PET-OMat-S+D3(BJ) (machine-learned potential) gives monoclinic Ag1 Br2 Cl2 Tl1 (Cm, No. 8) a lowest optical phonon frequency at Γ (imaginary shown as negative) of 31.05 cm-1.

optB86b-vdW gives trigonal Co3 Ga1 Mn5 Nb3 (P3m1, No. 156) an average DOS within approximately ±0.4 eV of the Fermi level of 1.233 states/eV per atom.

r2SCAN gives HfCo2NiSi5 (P3m1) (+0.8% uniaxial strain along [0001]) an average DOS within approximately ±0.2 eV of the Fermi level of 0.350 states/eV per atom, an energy relative to the unstrained structure of 0.468 meV per atom and a tension-positive uniaxial stress of 1.452 GPa.

HSE06 gives orthorhombic Cd2 O6 P1 Sb1 (Cmcm, No. 63) (keeping the Mg2SbPO6 lattice) a calculated band gap of 4.4 eV.